* adsorbed Pt(PF$_3$)$_4$ on alpha-cristobalite SiO$_2$(101), 4.9 single SiOH/nm², coverage 0.61 × 10¹⁴ cm⁻², molecular state: r2SCAN+rVV10 smallest H-acceptor separation among surface-donated O-H···F hydrogen bonds 2.17 angstrom, largest change in P-F bond length on adsorption 0.017 angstrom